At the DFT-PBEsol level, the CaScHf2N4 (1 1 0) surface [Imma, orthorhombic] (thickness t = 9.1 Å) shows a surface energy of 1.31 J/m2.

According to DFT-r2SCAN, the Zr3N4 (11-20) surface [R-3m, rhombohedral] (thickness t = 6.8 Å) has a surface energy of 2.06 J/m2.

According to EAM (force field), the CoAl5 (10-10) surface [P-3m1, trigonal] (thickness t = 7.3 Å) has a surface energy of 1.10 J/m2.

According to DFT-PBEsol, the Fe2Pt2PdNi2 (0 0 1) surface [C2/m, monoclinic] (thickness t = 11.7 Å) has a surface energy of 2.42 J/m2.

According to DFT-PBEsol, the AgHg2AlS4 (1 0 0) surface [I-42m, tetragonal] (thickness t = 5.8 Å) has a surface energy of 0.44 J/m2.

According to SG4, the (311) surface of CaF2 [Fm-3m] (4.9 Å film) (remark: doubtful: it includes the strain energy of another functional's geometry) has a surface energy of 0.96 J/m2. In experiments on CaF2 (fluorite, Fm-3m), the surface energy is 0.45 J/m² (controlled cleavage).

According to DFT-PBEsol, the BaMnRhP2 (1 0 0) surface [I-4m2, tetragonal] (thickness t = 3.9 Å) has a surface energy of 1.35 J/m2.

According to EAM (force field), the (110) surface of Ti2TaMo3 [P4mm] (8.9 Å film) has a surface energy of 1.86 J/m2.

At the DFT (LDA) level, the ordered Hg0.5Zn0.5Se (1 1 0) surface [I-42d, tetragonal] (thickness t = 6.3 Å) (remark: doubtful: it includes the strain energy of another functional's geometry) shows a surface energy of 0.41 J/m2.

At the r2SCAN+SOC level, the PdAu2Al6 (1 0 0) surface [Immm, orthorhombic] (thickness t = 4.2 Å) shows a surface energy of 1.33 J/m2.

At the SevenNet-l3i5 (machine-learned potential) level, the (110) surface of Co5GaAl4 [P4/mmm] (8.0 Å film) shows a surface energy of 1.71 J/m2.

According to DFT-HSE06, the Y2ZrCo2 (1 0 0) surface [Immm, orthorhombic] (thickness t = 7.5 Å) (remark: doubtful: it includes the strain energy of another functional's geometry) has a surface energy of 1.26 J/m2.